Q: What does DFT (PBEsol) give for the (1 1 1) face of awaruite (FeNi₃) (t_film = 4.0 Å)?
A: The largest spin moment on one atom is 2.839 μB.

Task: estimate the GFN1-xTB (tight binding) result for ordered Sn₀.₁₈₇₅Si₀.₁₂₅Ge₀.₆₈₇₅ [Pm].
Answer: volume 25 Å³/atom

Q: What does DFT (PBE) give for the (11-20) surface of TiNiSi4 [R-3m] (9.1 Å film)?
A: The density of states within about 0.2 eV of the Fermi level is 0.423 states/eV per atom.

Q: What does rev-vdW-DF2 give for a sheet of AlBCO [P3m1] (5 layers) (remark: doubtful)?
A: The work function is 3.1 eV.

Task: estimate the PET-OMAD-S (machine-learned potential) result for a neutral Au_Sn center in Au₂In₃Sn [R3m] (24-atom supercell, referenced to the pure elements).
Answer: formation energy 0.3 eV

Task: estimate the BLYP result for a (1 1 1)-oriented Cu3Au-type Pt₃V surface (t_film = 8.9 Å).
Answer: calculated band gap 0.0 eV

As measured, Li (bcc, Im-3m) has a work function of 2.93 eV (298 K).
Task: estimate the DFT-LDA result for a (0001)-oriented hcp Li surface [P6₃/mmc] (t_film = 12.7 Å).
Answer: work function 3.4 eV

Task: estimate the HSEsol result for a (0 1 0)-oriented GeSb₂SnTe₅ surface [Cm] (t_film = 6.2 Å).
Answer: calculated band gap 0.9 eV

Q: What does HSEsol give for a neutral V_Hg center in ordered Cd₀.₅Hg₀.₅S₀.₅Se₀.₅ [R3m] (28-atom simulation cell)?
A: The calculated widest gap near the Fermi level is 0.736 eV, the calculated gap between filled and empty levels is 0.061 eV, the net spin moment of the cell is 2 μB and the largest spin moment on one atom is 0.116 μB.

Q: What does EAM (force field) give for the (10-10) surface of L11 NiCu [R-3m] (4.2 Å film)?
A: The surface energy is 1.8 J/m2.

Q: What does DFT (PBEsol) give for the (010) surface of TiGeO4 [Cmmm] (12.9 Å film)?
A: The ionization potential is 7.8 eV.

Task: estimate the BLYP result for a (1 0 0)-oriented Au₂CuPt₃ surface [C2/m] (t_film = 8.6 Å) (remark: doubtful: it includes the strain energy of another functional's geometry).
Answer: surface energy 1.1 J/m2